First-principles data

* (1 1 0)-oriented Co2Mn5 surface (space group C2/c), 7.9 Å slab: PBEsol (remark: doubtful) density of states within about 0.2 eV of the Fermi level 1.194 states/eV per atom, spin polarisation near the Fermi level 9.82 %, largest spin moment on one atom 3.127 μB